Computed values

crystal, space group, functional, remark, highest phonon wavenumber at q = 0 (without LO–TO splitting) [1/cm]
orthorhombic EuZnSiSe4, #40, PET-OMat-S (machine-learned potential), without LO-TO splitting, 407
tetragonal CaSc2ZrO6, #123, DFT-PBEsol, without LO-TO splitting, 802